r²SCAN+rVV10//rev-vdW-DF2 gives CO adsorbed on the Si-terminated NiSi2(111) surface precovered with 15.6 Si atoms/nm² (1.15 nm² cell) (remark: the same calculation in rev-vdW-DF2 missed its lab check on clean surfaces) an adsorbate binding energy (negative = attractive) of -0.12 eV.
PBEsol ΔSCF on r²SCAN+rVV10 geometries predicts that a C atom (bonded to O and Co; one of 2 alike) of intact adsorbed CoCp(CO)2 on bare Ge(100) in the p(2×2) buckled-dimer reconstruction (coverage 0.78 per nm²) (remark: its lab check passed, but had no case like this; less sure, as electrons probably drifted into a level that the hole pulls down) has a C 1s binding energy (referenced to the vacuum level of the adsorbate-free surface, calibrated to one measured line) of 292.48 eV.
HSE06 on r²SCAN geometries predicts that Be-doped Si3Ge (P-4m2, 2.08% of Si sites substituted, 7.5×10²⁰ cm⁻³) (ordered alloy, periodic array of neutral dopants, site beside 2 Si and 2 Ge, at the undoped r2SCAN lattice, site symmetry mm2, no spin-orbit coupling) (remark: not checked against measurements; another form is close in energy, and other methods may prefer it) has a zone-folding-corrected Fermi velocity ratio vF(doped)/vF(undoped band) of 0.97, a Fermi-surface spectral weight of the unfolded band of 82 %, a fraction of the band's weight on beryllium at the Fermi surface of 5.4 % and a projected weight of the undoped band on the atom to be replaced, at the Fermi surface of 1.4 %.
hybrid DFT (HSE06) gives a nearest-neighbor Al_Zr–H_i pair in ordered Hf0.5Zr0.5O2 [Pc] (polar orthorhombic phase, Hf and Zr in alternate (001) planes, charge -1, spin 1/2, about C1 symmetry, nucleus: Zr with 7 O at 2.09 to 2.48 Å, with the most spin) (remark: not checked against measurements; this charge is never the stable one) a quadrupolar coupling constant of ⁹¹Zr of 21.1 MHz and a ηQ of 0.51.
hybrid DFT (HSE06) predicts that Si on Al's site next to Si on Al's site in alpha-Al2O3 [R-3c] (charge +1, spin 1/2, about C1 symmetry, nucleus: O with 1 Si at 1.70 Å and 2 Al at 1.85 to 1.96 Å, 2.45 Å from the atom with the most spin) (remark: this charge is never the stable one; the sign means little, as η is near 1) has a ¹⁷O NQCC of 4.17 MHz and a ηQ of 0.94.
DD-PBE0 on HSE06 geometries predicts that a nearest-neighbor Al_Mg–Ti_Mg pair in magnesium oxide MgO (charge +1, spin 1, about C2v symmetry, nucleus: O with 1 Al at 1.96 Å and 5 Mg at 2.10 to 2.25 Å, 4.59 Å from the atom with the most spin, mean of 2 alike) has an isotropic part of the ¹⁷O hyperfine tensor of -0.31 MHz, an axial component of the ¹⁷O hyperfine tensor, (A∥ − A_iso)/2 of -0.13 MHz, a ¹⁷O NQCC of -1.64 MHz and a net spin within the atom's Voronoi cell of 0.001 electrons.
ωB97M-V/SMD//B3LYP-D4 predicts that the aqueous cleavage of the Sn-O bond of Sn(OH)3-OGa(OH)2(H2O) (a cluster model of an oxide of In, Ga, Zn or Sn, such as IGZO or ITO) by water (3 further explicit waters, in pure water, hydrolysis) (remark: this method missed its lab check; the metal has fewer neighbors than in many solids, so may react far more easily than its film; the metal may hold too few waters; ωB97M-V's barriers on metals are below measured ones; forms with a further bridge, which can be much lower, were left out) has a gas-phase electronic component of the free-energy barrier at 25 °C of 17.3 kJ mol⁻¹, an implicit-solvent correction to the activation free energy at 25 °C of 37.1 kJ mol⁻¹, a zero-point correction to the Gibbs free energy barrier at 25 °C of -0.5 kJ mol⁻¹ and an activation entropy term −TΔS‡ at 25 °C of 2.2 kJ mol⁻¹.
vdW-DF2 predicts that CO adsorbed on bare RuO2(110) (coverage 0.85 per nm², intact) (remark: the same calculation in r2SCAN+rVV10 missed its lab check) has an electronic adsorption energy ΔE_ads, exothermic negative of -1.30 eV.
r²SCAN+rVV10 predicts that polar orthorhombic (Pca21) Hf0.5Zr0.5O2 with Ca on 6.25% of the cation sites and compensating vacancies on 3.12% of the O sites ((111) film at +2% biaxial strain, one quasi-random Hf15Zr15Ca2O62 cell, uniform polarization reversal with the polar and spacer layers swapping roles) (remark: this method missed its lab check; real films switch at far lower fields) has an intrinsic coercive field from the maximum slope of the switching path, forward of 5.8 MV/cm and an intrinsic switching field from the maximum slope of the energy path, backward of 3.0 MV/cm.
RPBE ΔSCF on r²SCAN+rVV10 geometries predicts that a surface Co atom (bonded to 9 Co, and to F of the adsorbate; level with the adsorbate-free surface's top heavy atom; one of 6 alike) beside reacted SF4 (split into F2S (on Co) and 2 × F (on Co)) on pristine cobalt (0001) substrate (coverage 1.19 per nm²) (remark: its lab check passed, but had no case like this; other products may be lower; about the mean of a spin-split line) has an EB(Co 2p3/2) − EB(substrate Co 2p3/2) of -0.15 eV.
HISS gives interstitial O in amorphous In-Ga oxide (In:Ga = 1:1) (at a site where it rests at charge 0 as a peroxide ion, with O bonded to Ga at 1.91 Å, In at 2.38 Å, and O bonded to In at 2.12 Å, In at 2.13 Å) (remark: a learned potential made the glass; not checked against measurements, and a related check on crystals missed; a single hole may be bound too weakly; one site in one model) a charge-state transition level (1-/0) under the CBM of 0.47 eV, a charge-state transition level (2-/1-) under the CBM of 1.67 eV, an acceptor ionization energy (1-/0) of 3.03 eV and a charge-state transition level (2-/1-) referenced to the VBM of 1.84 eV.
ωB97M-V/SMD//B3LYP-D4 with 12 explicit outer waters and a learned potential's vibrations gives the aqueous conversion of [Cd(C3H2O4)(OH)(H2O)4]⁻ (octahedral, singlet, ligand bound by 1 carboxyl O) to [Cd(C3H2O4)(OH)(H2O)2]⁻ (trigonal bipyramidal, singlet, ligand bound by 2 carboxyl O) (balanced by liquid water; ligand, in any protonation state: malonate) (remark: not checked against measurements; unsure by about 10 kJ/mol) a change in standard Gibbs free energy at 25 °C of 19.0 kJ mol⁻¹.
DFT (r2SCAN) predicts that vacancy-mediated potassium diffusion in cobalt silicide CoSi2 [Fm-3m] (on Si's site, paired with a vacancy of Si) (remark: not checked against measurements; the host rearranges differently round the pair and the lone vacancy) has a solute–vacancy binding enthalpy at 0 K (positive when the pair is bound) of 4.06 eV.
rev-vdW-DF2 predicts that F-precovered Mo(110) (10.7 F per nm²) with adsorbed CO (1.12 nm² cell) (remark: this method missed its lab check on clean surfaces; the layer rearranges into a higher form than its reference, and a lower one may exist; the layer has a lower arrangement that the search missed) has an adsorbate binding energy (negative = attractive) of -1.54 eV and an adsorption energy difference from the bare surface (positive if weaker) of 0.43 eV.
LAK on r²SCAN geometries predicts that a Ga atom (bonded to 5 O; 3.88 Å from the defect) at interstitial H (charge -1; as H on metal; nearest metals Ga at 1.7 Å, Zn at 1.8 Å, Ga at 2.8 Å, Ga at 3.0 Å and Ga at 3.1 Å) in amorphous oxide with a metal composition of In:Ga:Zn = 1:4:1 (remark: such values missed their lab check; a learned potential made the glass; usually not the lowest form at this charge) has a ⁷¹Ga quadrupolar coupling constant C_Q of -18.0 MHz.
r²SCAN molecular dynamics gives one impact of a neutral 35 eV Ar atom on GaN(0001) surface with Cl at three-quarter coverage with respect to the top Ga layer (incident along the normal, aimed at a point 0.1 Å from the highest atom, which is Cl, on a line that passes 0.13 Å from Cl 2.1 Å above the top and 0.40 Å from Ga at the top, slab at 0 K, depths below the host's highest atom, negative above it) (remark: one trajectory, not a mean) a potential energy change at 51.2 fs of 11.33 eV, a potential energy change at 70.5 fs of 16.08 eV, a potential energy change at 91.2 fs of 18.34 eV, a potential energy change at 110.8 fs of 22.29 eV, a potential energy change at 130.5 fs of 22.46 eV and a potential energy change at 171.7 fs of 19.59 eV.
r²SCAN on HSE06 geometries predicts that a nearest-neighbor Au_Si–Na_i pair in Si (charge -1, spin 1/2, about C1 symmetry, nucleus: Si with 4 Si at 2.35 to 2.36 Å, 3.83 Å from the atom with the most spin) has a net spin within the atom's Voronoi cell of 0.028 electrons.
DFT (r2SCAN) predicts that Ir on Hf's site in HfSiO4 [I41/amd] (remark: this charge state isn't settled) has a shortest Ir–O bond length, q = -1 of 2.04 angstrom, a distance of the Ir atom from the lattice site, charge -1 of 0.45 angstrom, a shortest Ir–O bond length, q = -2 of 2.09 angstrom, a distance of the Ir atom from the lattice site, charge -2 of 0.46 angstrom, a shortest Ir–O bond length, q = -3 of 2.08 angstrom and a distance of the Ir atom from the lattice site, charge -3 of 0.69 angstrom.
LDA on r²SCAN+rVV10 geometries gives a free-standing HfO2 slab (parent phase: polar orthorhombic Pca21, orientation: (100), cation layers: 6) (polar axis c, with 1 NH3 taken up on each face per 25 Å² cell) (remark: not checked against measurements; the bare film is only metastable) a ΔE_ads per NH3 vs. the bare slab (exothermic if negative) of -1.745 eV.
r²SCAN+rVV10 gives one HF molecule on free-standing graphene with a four-atom hole (one C and its three neighbours) a ΔZPVE at the translocation transition state (free gas as reference) of 0.066 eV.
LAK ΔSCF on r²SCAN geometries predicts that an In atom (with a share of the trapped electrons; neighbours O at 2.20, 2.22, 2.23 and 2.40 Å; nearest metal In at 2.94 Å; 3.37 Å from the defect) at interstitial H (charge -1; as a hydroxyl; nearest metals In at 2.4 Å, In at 2.7 Å, In at 2.7 Å, In at 3.3 Å and In at 3.4 Å) in indium zinc oxide (amorphous, 2 In per 1 Zn) (remark: not checked against measurements; a learned potential made the glass; it may ionize in a larger cell; metals trap two of the electrons, and in HSE06 such forms are almost never as stable as charge +1; without the cell's charged background, about 0.2 eV higher per unit of positive charge) has a XPS chemical shift ΔEb of the In 3d level relative to its mean in the defect-free film of -0.37 eV.
r²SCAN ΔSCF on r²SCAN+rVV10 geometries predicts that a Cl atom (bonded to Mo, and to 3 Ta of the surface; one of 4 alike) of intact adsorbed MoCl5 on bare Ta(110) (coverage 0.81 per nm²) (remark: not checked against measurements; at best metastable, as a reacted form is lower) has a BE(Cl 2p3/2) + Φ(adsorbate-free surface) − BE(Cl 2p3/2, Cl bonded to H in HCl gas) of -2.52 eV, a Cl 2p3/2 BE shift, initial-state part (adsorbate-free surface WF added, reference: Cl bonded to H in gas-phase HCl) of 1.86 eV and an electronic relaxation part of the work-function-corrected chlorine 2p3/2 XPS shift vs. Cl attached to H in HCl vapour (Φ of the adsorbate-free surface added) of -4.38 eV.
HSE06 ΔSCF on r²SCAN+rVV10 geometries predicts that a Si atom (bonded to 3 H and Si) of intact adsorbed Si2H6 on clean monoclinic ZrO2(-111) slab (coverage 0.75 per nm²) (remark: its lab check passed, but had no case like this; at best metastable, as a reacted form is lower) has a Si 2p3/2 binding energy (referenced to the vacuum level of the adsorbate-free surface, calibrated to one measured line) of 104.74 eV.
DD-r²SCAN predicts that a nearest-neighbor Ga_Si–Vac_Si pair in 4H-SiC [P63mc] (on the hexagonal site of Si and the quasi-cubic site of Si, net spin 3 μB at charge -2 and 2 μB at charge -3) (remark: the spin is unsure; the pair isn't bound at some charges) has a mass-weighted atomic displacement between the relaxed -2 and -3 charge states of 0.72 amu^½ Å and a largest atomic displacement between the -2 and -3 charge states of 0.06 angstrom.
HSE06 ΔSCF on r²SCAN+rVV10 geometries predicts that an N atom (in C4H13N2Si; bonded to H, C and Si; donating an H bond to N) of the adsorbed product of the step N-SiH2(NHtBu)* + NH2 → N-SiH(NH2)(NHtBu)* + H (earlier: SiH2(NHtBu)2 binds at N-H and loses NHtBu as tBuNH2) on β-Si3N4(0001) slab terminated by 6.0 NH2 and 6.0 NH per square nanometer of surface (coverage 0.67 per nm²) (remark: not checked against measurements; the product may have lower forms) has a core-level N 1s binding-energy shift (relative to N bonded to H, C and Si in gaseous SiH2(NHtBu)2) of -1.57 eV.
DD-RSH-CAM gives the point defect Bi_S in zinc-blende ZnS (remark: spin-orbit coupling matters here, and is left out; this method missed its lab check) a charge-state transition level (2+/3+) referenced to the VBM of 0.45 eV, a charge-state transition level (2+/3+) under the CBM of 3.65 eV, a charge-state transition level (1+/2+) referenced to the VBM of 0.96 eV, a charge-state transition level (1+/2+) under the CBM of 3.13 eV, a charge-state transition level (0/1+) referenced to the VBM of 1.58 eV and a donor ionization energy (0/1+) of 2.51 eV.
rev-vdW-DF2 gives RhCl adsorbed on Al/Rh-terminated RhAl(110) precovered with 6.9 Al(CH3) per nm² (1.01 nm² cell) (remark: this method missed its lab check on clean surfaces; an adsorbed state may be short-lived) a formation energy (reference species: Rh(s), HCl(g), H2(g)) of -2.08 eV and an adsorption energy difference from the bare surface (positive if weaker) of -1.93 eV.
DD-RSH-CAM predicts that interstitial Pt in bixbyite In2O3 [Ia-3] (remark: a lower state may be missing; spin-orbit coupling matters here, and is left out; less sure for a partly filled d or f shell; the host's gap may be too wide; this method missed its lab check) has a charge-state transition level (2+/4+) referenced to the VBM of 1.94 eV and a charge-state transition level (2+/4+) under the CBM of 1.73 eV.
DFT (r2SCAN) predicts that Zn_i migration in gallium phosphide GaP (path: the lowest for long-range travel, charge +2) (remark: not checked against measurements) has a minimum eigenvalue of ΔPij = Pij(saddle) − ⟨Pij(ground state)⟩, averaged over orientations, P being the elastic dipole tensor (positive for expansion) of -1.9 eV, a ΔP2 (ΔP1 ≤ ΔP2 ≤ ΔP3), principal values of the saddle-point elastic dipole minus the orientation-averaged ground-state dipole, positive = expansive of 0.5 eV and a largest principal value of the saddle-point elastic dipole tensor relative to the orientationally averaged ground-state dipole tensor (positive for lattice expansion) of 0.5 eV.
DFT (r2SCAN) predicts that V on Si's site in NbSi2 [P6222] (rich limits set by the pure elements or spontaneous vacancies, ignoring other compounds) (remark: not checked against measurements) has a solution energy of V under Nb-rich conditions, relative to bulk V of 0.69 eV and a solution energy of V under Si-rich conditions, relative to bulk V of 1.50 eV.
harmonic transition-state theory on RPBE//rev-vdW-DF2 gives the reaction CH2CH* → C2H2* + H* on Si-terminated ZrSi2(021) (axes c < a < b) a log10 of the forward rate coefficient in s⁻¹ at 200 °C of 3.5, a log10 of the forward rate coefficient in s⁻¹ at 300 °C of 5.1, a log10 of the forward rate coefficient in s⁻¹ at 400 °C of 6.2 and a base-10 logarithm of the per-site reverse rate constant in s⁻¹ at 300 °C and unit coverages of 5.9.
transition-state theory with Eckart tunneling on ωB97M-V//ωB97X-D3(BJ) predicts that the gas-phase ligand exchange AlH(CH3)2 + SiH4 → AlH2(CH3) + SiH3CH3 (remark: not checked against measurements) has a log₁₀[k∞(100 °C)/(cm³ molec⁻¹ s⁻¹)] of -27.5, a log₁₀[k∞(200 °C)/(cm³ molec⁻¹ s⁻¹)] of -24.6, a log₁₀[k∞(300 °C)/(cm³ molec⁻¹ s⁻¹)] of -22.7 and a log₁₀[k∞(400 °C)/(cm³ molec⁻¹ s⁻¹)] of -21.3.